DFT results

RPBE gives a lone Ir ad-atom on Co(10$\bar{1}$0) a distance to the nearest Co atom (at the easiest hop's saddle) of 2.30 Å, a height above the clean surface's outermost atom (at the easiest hop's saddle) of 1.37 Å, a Bader charge (at the easiest hop's saddle) of -0.54 e and a magnitude of its Hirshfeld spin moment (at the easiest hop's saddle) of 1.36 μB.